With PET-OMat-S (machine-learned potential), we obtain for a cesium copper tribromide(100) slab [I4/mmm] (slab thickness = 14.6 Å) a surface energy of 0.06 J/m2.
When undoped CaO (Fm-3m) is measured, the band gap is 7.03 eV. With DFT (r2SCAN), we obtain for the F_O defect in calcium oxide [P63/mmc] (substitution level 1/16) a calculated widest gap near the Fermi level of 3.495 eV and a calculated gap between filled and empty levels of 0.000 eV.
Calculations on the (001) surface of Ca2W2N5 [C2/m] (11.4 Å film) with r²SCAN+D3(BJ) yield a surface energy of 1.01 J/m2.
With DFT (PBEsol), we obtain for a (100)-oriented film of SnFr2I4 (thickness ≈ 12 Å, indices referred to the ordered cell) a lattice constant a of 6.139 Å, a lattice constant b of 19.17 Å, a mean distance to the nearest neighbour of 3.266 Å and a height between the outermost atoms of 9.411 Å.
Calculations on the neutral Si_i defect in InCa5Si2 [Fmmm] (32-atom supercell) with DFT (r2SCAN) yield a largest shift of a host atom of 0.968 Å.
Calculations on a (100)-oriented film of In5Ag4 (t ≈ 10 Å, outermost In atoms replaced with Sn) with rev-vdW-DF2 yield a work function of 4.29 eV.
Calculations on the neutral Ca_Ta defect in TaLaCa2N4 [Pmn21] (32-atom supercell) with DFT (r2SCAN) yield a mean outward shift of the defect site's first shell of neighbours of 0.327 Å and a largest shift of a host atom of 0.392 Å.
Calculations on the Sn_In defect (next to 4 Ag and 6 Au) in In3Ag2Au3 [C2/m] (substitution level 1/9) with r²SCAN+SOC yield a density of states within about 0.4 eV of the Fermi level of 0.293 states/eV per atom.
Calculations on a Cu2Ge3O8(100) slab [C2/m] (slab thickness = 9.6 Å) with r²SCAN+D3(BJ) (remark: not the ground state) yield a largest spin moment on one atom of 0.705 μB.
With hybrid DFT (HSE06), we obtain for the (100) surface of V7Mo2 [C2/m] (4.5 Å film) a density of states within about 0.2 eV of the Fermi level of 0.597 states/eV per atom.
Calculations on a Cu2MgSiSe3Te(010) slab [Cm] (slab thickness = 8.2 Å) with DFT (r2SCAN) yield a calculated band gap of 2.04 eV.
With TM, we obtain for a ZnCoFe(110) slab [I4mm] (slab thickness = 10.1 Å) a calculated band gap of 0.00 eV.